First-principles data

TASK gives a C vacancy near the SiO2/4H-SiC(0001) and (000-1) interfaces (3.1 Å inside 4H-SiC from interface 2, where its C face (000-1) meets SiO2, site bonded to 4 Si) (remark: one site in one model; involves a charge that breaks a bond of the interface's own; the same calculation in HSE06 missed its lab check) a transition level above valence band of 4H-SiC (-1/-2) of 2.53 eV.